With DFT-PBEsol, we obtain for Na2PdS2 (Immm) an energy of formation of -0.86 eV per atom. Calculations on SrInB2O6 (R-3) with MACE-MPA-0 (machine-learned potential) yield an energy of formation of -2.38 eV per atom. Calculations on InAl2SeS2 (C2/m) with HSE06+D3(BJ) yield an energy of formation of -0.83 eV per atom. Calculations on Sr2CaAl (P4/mmm) with r2SCAN+SOC yield an energy of formation of -0.07 eV per atom. Calculations on LaAu2ZnSi (I-4m2) with PET-OMat-S (machine-learned potential) yield an energy of formation of -0.59 eV per atom. Calculations on CsSnTeS2 (P1) with DFT-PBEsol yield an energy of formation of -0.62 eV per atom. With DFT-HSE06, we obtain for ordered Ba0.8Ca0.2Te (I4/mmm) an energy of formation of -1.97 eV per atom. Calculations on BaNiSe3 (P63/mmc) with LAK (remark: doubtful: it includes the strain energy of another functional's geometry) yield an energy of formation of -0.94 eV per atom. Calculations on half-Heusler NbIrGe (F-43m) with PET-MAD-S 1.6 (machine-learned potential) yield an energy of formation of -0.67 eV per atom. Calculations on BaZnGe (P63/mmc) with r2SCAN+rVV10 (remark: doubtful: it includes the strain energy of another functional's geometry) yield an energy of formation of -0.60 eV per atom. With DFT-HSE06, we obtain for Y2AgO2 (I4/mmm) an energy of formation of -2.57 eV per atom. Calculations on Hf4SiC2As (P-6m2) with rev-vdW-DF2 yield an energy of formation of -1.00 eV per atom. Calculations on Au2ZnSiSe2Te2 (C2) with PBEsol+D3 (remark: doubtful: it includes the strain energy of another functional's geometry) yield an energy of formation of -0.11 eV per atom. Calculations on CdIn2SiO6 (R-3) with optB88-vdW (remark: doubtful: it includes the strain energy of another functional's geometry) yield an energy of formation of -1.91 eV per atom. Calculations on FrKI2 (R-3m) with DFT-HSE06 yield an energy of formation of -1.68 eV per atom. Calculations on CaHfCu4Al2 (P-6m2) with r2SCAN+SOC yield an energy of formation of -0.28 eV per atom. Calculations on tetragonal potassium azide (I4/mcm) with SG4 yield an energy of formation of -0.16 eV per atom. Measurements on KN3 (I4/mcm) find a formation enthalpy of -1.4 kJ/mol (298 K). With PET-OMat-S (machine-learned potential), we obtain for BeGeP2 (I-42d) an energy of formation of -0.29 eV per atom. With vdW-DF2, we obtain for ordered ZnS0.25Se0.75 (Cm) (remark: doubtful: it includes the strain energy of another functional's geometry) an energy of formation of -0.74 eV per atom. With vdW-DF, we obtain for HfPtSe3Te (P3m1) an energy of formation of -0.85 eV per atom. With rVV10, we obtain for ordered WTiTe2.5Se1.5 (Pm) an energy of formation of -0.41 eV per atom. Calculations on Bi2SbAsSe2Te4 (Pm) with rVV10 yield an energy of formation of -0.19 eV per atom. Calculations on SrAu2Cd (R-3m) with DFT-HSE06 yield an energy of formation of -0.54 eV per atom. With DFT (LDA), we obtain for In5N2PAs2 (Cm) (remark: doubtful: it includes the strain energy of another functional's geometry) an energy of formation of -0.07 eV per atom.